| formula | space group | case | functional | A(¹³C) principal value (smallest in magnitude) [MHz] | middle principal component of the carbon-13 HFC tensor (ordered by magnitude) [MHz] | largest-magnitude principal value of the ¹³C hyperfine tensor [MHz] | core polarisation term of the ¹³C isotropic HFCC [MHz] |
|---|---|---|---|---|---|---|---|
| 3C-SiC | F-43m | antisite C on the Si sublattice paired with interstitial H, 3C polytype, charge 0, spin 1/2, about C3v symmetry, nucleus: C with 3 C at 1.57 Å and 1 H at 1.65 Å, part of the defect and with the most spin | HSE06 hybrid DFT | 34.8 | 34.8 | 190 | -62.6 |